Crystal	System	Method	La displacement from the ideal lattice site, charge state +1 [Å]
tetragonal ZrO2	La at the Zr position	HSE06	0.06